Ge-Si bond breaking by OH⁻(aq) in SiGe modeled as a Ge(SiH3)F2-SiH3 cluster, 3 added explicit waters, c(etchant) = 1 mol/L, along the associative path; PBE0-D3(BJ)/SMD//B3LYP-D4 (remark: this method missed its lab check; no saddle was found, so a constrained structure stands in for it); Gibbs energy of the first transition state relative to the separated reactants (Ge-O forms, 25 °C) 34.7 kJ/mol
amorphous SiO2 with 4.1 OH/nm², reaction O-H* + Ru(EtCp)2 → O-Ru(EtCp)* + EtCpH (Ru(EtCp)2 = bis(ethylcyclopentadienyl)ruthenium) at a full inhibitor layer of acetic acid (bound by AcOH + OH* → C2H3O2* + H2O; 3.4 per nm²), less one molecule per cell,, cell footprint 1.45 nm², gas pressure set to 10 Pa; transition-state theory on optB88-vdW//r2SCAN+rVV10 (remark: not checked against measurements; one patch of a glass that a learned potential made; the slab has a lower form; with estimated vibrations); Arrhenius activation energy of the reaction from the adsorbed state (250 °C) 1.82 eV; log10 of the rate constant of the reaction from the adsorbed state in s⁻¹ (250 °C) -6.4; log10 of the reverse rate constant in s⁻¹ (250 °C) 5.6; Arrhenius activation energy of desorption of the gaseous product (250 °C) 1.27 eV; log10 of the rate constant of desorption of the gaseous product in s⁻¹ (250 °C) 5.5; log10 of the reaction probability per collision (250 °C) -16.2
one added water molecule (whole or as two hydroxyls) in amorphous InGaZnO4 (cooled at 270 K/ps), mean over sites beside voids; HSE (remark: a learned potential made the glass; not checked against measurements, and a related check on crystals missed); energy as two hydroxyls less that as the whole molecule -0.69 eV
homogeneous gas reaction in which RhF6 and AlCl3 swap ligands to yield RhClF5 and AlCl2F; ωB97M-V//ωB97X-D3(BJ) (remark: not checked against measurements; a lower saddle may exist); transition-state enthalpy at 298 K (relative to the separated reactants, quartet path, step 1 of 2) -253.1 kJ/mol
bare C54-TiSi2(001), surface Ti atom (bonded to H and 8 Si; level with the adsorbate-free surface's top heavy atom) beside intact adsorbed SiH2Cl2, coverage 0.64 per nm²; r2SCAN on r2SCAN+rVV10 geometries (remark: the thin slab distorts; the surface is metastable, as it has a lower form; at best metastable, as a reacted form is lower); Bader charge of Ti (ground state) 1.28 e; Bader charge of Ti (with the core hole, counting its charge) 0.87 e
loss of one H atom from adsorbed CH3NC(CH3)NC to the Ni(111) surface, leaving CH2NC(CH3)NC* and H*; r2SCAN+rVV10//rev-vdW-DF2 (remark: the same calculation in rev-vdW-DF2 missed its lab check); activation barrier from the adsorbed reactant 0.83 eV
breakdown of surface-bound SiH3CH3 to adsorbed CH3 and SiH3 fragments on (010)-oriented ScSi (Sc/Si surface termination, unit cell edges c < a < b); r2SCAN+rVV10//rev-vdW-DF2 (remark: the same calculation in rev-vdW-DF2 missed its lab check); activation barrier from the adsorbed reactant 0.64 eV; energy of the transition state relative to the gas-phase reactant -0.54 eV
gaseous B(CF3)2, name: bis(trifluoromethyl)boron; ωB97M-V//ωB97X-D3(BJ); change in the cation's energy on relaxing from the neutral's geometry (the cation is rearranged) -4.90 eV
Si(111) with 100% of its topmost atoms present as Si–H (one H each), band of the Si-H stretch of SiH bonded to three Si (the higher in wavenumber of 2 such; 3 modes per cell) at the reacting site after the step Si-H* + SiMe3(NMe2) → Si-SiMe3* + HNMe2, in-plane cell area of 1.2 nm²; r2SCAN+rVV10 (remark: the product may have lower forms); mean length of the stretching bonds 1.491 Å; Cartesian force constant between the bond's two atoms (along the bond) 16.1 eV/Å²
amorphous HfO2 with 6.7 OH groups/nm², Hf atom (bonded to 4 Cl, and to 2 O of the surface) of intact adsorbed HfCl4, areal coverage of 0.84 per square nanometer; HSE06 ΔSCF on r2SCAN+rVV10 geometries (remark: its lab check passed, but had no case like this; one small patch, and a learned potential made the glass; less sure for a transition metal in a compound); core-level Hf 4f7/2 binding-energy shift (relative to the substrate's own line) 1.31 eV
wurtzite AlN with 6.25% B on the cation sublattice, cell relaxed to zero stress, single Al45B3N48 SQS, all units switched together via the layered hexagonal phase; r²SCAN; spontaneous polarization (half the charge switched along c) 137.9 μC/cm²
nickel monoaluminide (NiAl) (space group Pm-3m, no. 221), self-supporting film (orientation (110), thickness 1.21 nm), slab of 6 atomic layers, ordered N adlayer (8.6 atoms/nm²) on the top surface, 300 K, transport along [1-10]; RPBE on rescaled r2SCAN geometries (remark: not checked against measurements); ballistic conductance per width 8.15 G₀/nm; ballistic conductance per cross-sectional area 0.510 ×10¹⁵ S/m²; ratio to the bulk's ballistic conductance per area 0.512; ratio to the bulk's conductivity (at the same constant relaxation time) 0.270; ratio to the clean film's ballistic conductance (along the same crystal direction) 0.586
bare Mo(110) surface, reaction Hf(NMe2)4 → Hf(NMe2)3* + NMe2* (Hf(NMe2)4 = tetrakis(dimethylamido)hafnium) at a full inhibitor layer of bis(dimethylamino)dimethylsilane (bound by SiMe2(NMe2)2 → SiC6H17N2* + ½ H2; 2.0 per nm²), A = 1.54 nm² per cell; rev-vdW-DF2//r2SCAN+rVV10 (remark: not checked against measurements; from a constrained structure, not a true saddle; the inhibitors move aside, over an unknown barrier); transition-state energy (relative to the separated reactants) 3.47 eV; activation barrier (from the adsorbed state) 4.03 eV; shift of the transition-state energy by the inhibitor (inhibited less uninhibited surface, each at its best site) 6.21 eV
an isolated pair of neutral Ar and Ti atoms, lowest electronic state found, head-on collision, by centre-of-mass energy; scalar-relativistic Hartree-Fock (remark: not checked against measurements); distance of closest approach (at 1000 eV) 0.4751 Å; distance of closest approach (at 3000 eV) 0.3107 Å
the gas-phase dissociative ionization e⁻ + MoCl(CO)4 → MoCl(CO)3 + CO⁺ + 2 e⁻; PBE0-D3(BJ)//ωB97X-D3(BJ) (remark: not checked against measurements); thermochemical threshold energy at 0 K 15.11 eV
tetragonal (P42/nmc) HfO2 with In on 12.5% of the cation sites and Nb on 12.5% of the cation sites, stress-free, one quasi-random Hf24In4Nb4O64 cell; r2SCAN+rVV10 (remark: this method missed its lab check; the tetragonal cell is distorted, and is tetragonal only on average); energy relative to the polar Pca21 phase 51.5 meV per formula unit
In-doped rocksalt GaN with 41.7% of the cation sites substituted, zero external stress, random alloy modelled by one Ga28In20N48 SQS; HSE06 on r2SCAN+rVV10 geometries (remark: this method missed its lab check); calculated band gap (counting any defect levels) 1.89 eV
gaseous GaMe2(OAc), name: (acetato)dimethylgallium; ωB97X-D3(BJ); Hirshfeld charge on the Ga atom 0.53 e; Hirshfeld charge on each methyl ligand -0.15 e; Hirshfeld charge on the acetato ligand -0.24 e
the gas-phase dissociation AuBr2 → AuBr + Br; ωB97M-V//ωB97X-D3(BJ) (remark: not checked against measurements); bond dissociation energy at 0 K 1.93 eV
gas-phase dissociative electron attachment e⁻ + HfH(NMe2)2 → HfH(NMe2)⁻ + NMe2; PBE0-D3(BJ)//ωB97X-D3(BJ) (remark: not checked against measurements); thermochemical threshold energy at 0 K 3.77 eV
amorphous In-Ga-Zn-O (In:Ga:Zn = 3:1:2), O atom (bonded to 2 In, 1 Ga and 1 Zn at 2.04 to 2.25 Å), undefected host, quenched structure no. 7; HSE06 on r2SCAN geometries (remark: such values missed their lab check; a learned potential made the glass); quadrupole coupling C_Q of ¹⁷O 4.42 MHz
fluorinated wurtzite ZnO(0001), with 5.6 bridging F per nm², after adsorbing 0.9 HF per nm², 1.08 nm² cell; HSE06//r2SCAN+rVV10 (remark: a rebuilt layer, which a real surface needn't reach; the polar slab has an unscreened field); shift of the vacuum level from the unmodified surface (against the potential deep in the slab) -0.21 eV
gas-phase dissociation GeHMe2 → GeHMe + CH3; PBE0-D3(BJ)//ωB97X-D3(BJ) (remark: not checked against measurements); bond dissociation energy at 0 K 2.19 eV
N on O's site in amorphous In-Ga-Zn oxide (In:Ga:Zn = 2:3:1), at an O site originally bonded to Ga at 1.86 Å, Ga at 2.06 Å, In at 2.20 Å, In at 2.23 Å, Fermi level at the conduction band minimum, against ½N2 and ½O2; HISS (remark: a learned potential made the glass; not checked against measurements, and a related check on crystals missed; one site in one model); formation energy (charge +1) 6.56 eV; formation energy (charge -1) 3.27 eV
FeB-type HfSi (space group Pnma); r2SCAN+SOC + Boltzmann transport (remark: the same calculation in r2SCAN missed its lab check); phonon-limited resistivity at 295 K (along a) 24.2 μΩ cm; phonon-limited resistivity at 295 K (along b) 21.5 μΩ cm; phonon-limited resistivity at 295 K (along c) 28.2 μΩ cm; phonon-limited resistivity at 295 K (averaged over directions) 24.3 μΩ cm
the gas-phase oxidative addition Rh(acac) + H2O → RhH(acac)(OH), acac: acetylacetonate; CCSD(T)//ωB97X-D3(BJ) (remark: the same calculation in ωB97M-V missed its lab check on activation energies; a ground state's spin is unsure; its basis overbinds saddles with such heavy atoms, so the barrier is probably too low); activation enthalpy at 298 K (from separated reactants, singlet path) -26.2 kJ/mol
tantalum disilicide (TaSi2) (space group P6_222, no. 180), tungsten diffusing by the vacancy mechanism, replacing tantalum, with a tantalum-site vacancy as its partner; r²SCAN (remark: not checked against measurements; a lower path may be missing; activation energies built on it missed their lab check); migration barrier (in all three dimensions) 6.07 eV; top of the highest hop in which the guest moves (above the lowest guest-vacancy pair) 6.07 eV
zinc-blende SiGe (space group F-43m), P on Si's site next to a vacancy of Si, an ordered alloy, charge 0, spin 1/2, about C1 symmetry, nucleus: Ge with 3 Si at 2.42 to 2.50 Å, 3.64 Å from the atom with the most spin; PBEsol on HSE06 geometries (remark: the ground state is unsure); net spin on the atom (in its Voronoi cell) 0.044 electrons
B in place of one Co atom 4.0 Å below the ferromagnetic Co(0001) surface; rev-vdW-DF2 (remark: this method missed its lab check on pure metals); substitution energy (B taken from gaseous BH3 minus 3/2 H2, Co returned to ferromagnetic solid Co) -0.15 eV
gas-phase reaction ReCl4 → ReCl3 + Cl; ωB97M-V//PBE0-D3(BJ) (remark: a ground state's spin is unsure); bond dissociation enthalpy at 298 K 306.1 kJ/mol; Gibbs energy of reaction at 298 K and 1 bar 265 kJ/mol; Gibbs energy of reaction at 500 K and 1 bar 236 kJ/mol; Gibbs energy of reaction at 700 K and 1 bar 207 kJ/mol
NH2(ads) on NH-precovered Rh(111) with a NH areal density of 7.9 × 10^14 cm⁻², in-plane cell area 1.01 nm²; optB88-vdW//rev-vdW-DF2 (remark: the same calculation in rev-vdW-DF2 missed its lab check on clean surfaces; the layer rearranges into a higher form than its reference, and a lower one may exist); formation energy (against NH3(g) and H2(g)) 0.56 eV; change in adsorption energy from the clean surface (positive if weaker) 1.04 eV
one Ta atom on a free-standing trigonal-prismatic (1H) MoS2 monolayer lacking one S atom in the upper face and the S atom directly beneath it; RPBE on r2SCAN+rVV10 geometries (remark: the same calculation in r2SCAN+rVV10 missed its lab check); binding energy (at its deepest site, against the free atom, positive if bound) 5.45 eV; energy relative to the free atom (at the transition state for passing through) -1.64 eV; energy relative to an adatom on the pristine sheet (at its deepest site) -3.14 eV; energy relative to an adatom on the pristine sheet (at the transition state for passing through) 0.67 eV